Computed values

HSE06+SOC predicts that hole carriers in BaAl2Te4 in P4/nbm has a thermoelectric power (TEP) at 300 K with doping of 1e+21 per cubic centimetre of 45 μV/K.